DFT results

Compound & Case & Method & Remark & non-dissociative adsorption energy (negative if bound) [eV] \\
\hline
amorphous HfO2 with 6.7 OH per nm² & tetrakis(dimethylamido)hafnium adsorbed on a full inhibitor layer of pinacolborane (bound by HBpin + H* → BC6H12O2* + H2; 3.3 per nm²), less one molecule per cell,, 1.19 nm² cell & r2SCAN+rVV10 & not checked against measurements; one patch of a glass that a learned potential made & -0.92 \\
OCH$_{3}$-terminated α-cristobalite SiO$_{2}$(101) (4.9 OCH$_{3}$/nm²) & MoOCl4 adsorbed, slab cell with a surface area of 1.63 nm² & ωB97M-V//r2SCAN+rVV10 & not checked against measurements & -0.81 \\
amorphous WO3 with 4.1 OH per nm² (a model of tungsten's native oxide), carrying the product of O-H* + Ru(acac)2(CO)2 → O-Ru(acac)(CO)2* + Hacac & H2 adsorbed, slab cell with a surface area of 1.46 nm² & HSE06-D3(BJ)//r2SCAN+rVV10 & not checked against measurements; one patch of a glass that a learned potential made; the precursor's own reaction is doubtful & -0.20 \\
bare W(110) & MoO2Br2 adsorbed on a full inhibitor layer of bis(dimethylamino)dimethylsilane (bound by SiMe2(NMe2)2 → SiC4H12N* + C2H6N*; 1.3 per nm²), 1.48 nm² cell & rev-vdW-DF2//r2SCAN+rVV10 & not checked against measurements & -0.96 \\
Cl- and NH-capped β-Si$_{3}$N$_{4}$(0001) (6.0 and 6.0 sites/nm², respectively) & tetrakis(dimethylamido)hafnium adsorbed, slab cell with a surface area of 1.50 nm² & rev-vdW-DF2//r2SCAN+rVV10 & not checked against measurements & -0.52 \\
TiN(111) with θ(O) = 1 at the next N sites and θ(H) = 1/3 on top of the O & H2O adsorbed on a full inhibitor layer of trimethoxy(propyl)silane (bound by Si(nPr)(OMe)3 + H* → SiC5H13O2* + CH4O; 1.8 per nm²), slab cell with a surface area of 1.62 nm² & optB88-vdW//r2SCAN+rVV10 & r2SCAN+rVV10 missed its lab check on layers' densities and losses & -0.71 \\
bare Cu(111) & (tert-butylimido)tris(dimethylamido)tantalum adsorbed, 1.48 nm² cell & optB88-vdW//r2SCAN+rVV10 & not checked against measurements & -1.61 \\
m-ZrO$_{2}$($\bar{1}$11) hydroxylated with 4.5 bridging OH nm⁻² & MoO2Cl2 adsorbed on a full inhibitor layer of butanethiol (bound by BuSH + OH* → C4H9S* + H2O; 3.0 per nm²), slab cell with a surface area of 1.33 nm² & HSE06-D3(BJ)//r2SCAN+rVV10 & not checked against measurements & -2.33 \\
bare (0001) face of ruthenium & Si(NCO)4 adsorbed on a full inhibitor layer of (dimethylamino)trimethylsilane (bound by SiMe3(NMe2) → SiC5H14N* + ½ H2; 1.9 per nm²), slab cell with a surface area of 1.57 nm² & r2SCAN+rVV10 & not checked against measurements & -0.56 \\
bare (0001) face of cobalt & Co(CO)3(NO) adsorbed, slab cell with a surface area of 0.84 nm² & r2SCAN+rVV10 & - & -2.68 \\
Si(100)-(2×1), with one OH and one H on each dimer, and every OH on the same side of the row & bis(cyclopentadienyl)ruthenium adsorbed, 1.18 nm² cell & rev-vdW-DF2//r2SCAN+rVV10 & not checked against measurements & -0.78 \\
theta-TaN(0001), NH-terminated, with NH filling all sites of the next N layer & Mo(CO)6 adsorbed, slab cell with a surface area of 0.89 nm² & optB88-vdW//r2SCAN+rVV10 & not checked against measurements; its electronic state is in doubt & -0.52 \\